{"formula": "AgHfGe₂", "sg": "P4/nmm, #129", "case": "(101) slab, 10.7-Å-thick slab", "xc": "r²SCAN+rVV10", "D(E) averaged from about 0.2 eV below to about 0.2 eV above E_F [states/eV per atom]": 0.552}